With LAK ΔSCF on r2SCAN geometries, we obtain for a Ga atom (with a share of the trapped electrons; neighbours O at 1.85, 1.90 and 1.91 Å; nearest metal Ga at 2.38 Å; 1.56 Å from the defect) at an O vacancy holding one H (charge -1; as H on metal; the missing O was bonded to 2 In and 2 Ga; nearest metals Ga at 1.6 Å, Ga at 1.7 Å, In at 2.5 Å, In at 2.9 Å and In at 3.5 Å) in amorphous indium gallium zinc oxide with an atomic ratio of In:Ga:Zn = 3:2:1 (remark: not checked against measurements; a learned potential made the glass; metals trap two of the electrons, and in HSE06 such forms are almost never as stable as charge +1; includes a lasting rearrangement of the glass; without the cell's charged background, about 0.2 eV higher per unit of positive charge) a XPS chemical shift ΔEb of the Ga 2p level relative to its mean in the defect-free film of -0.63 eV.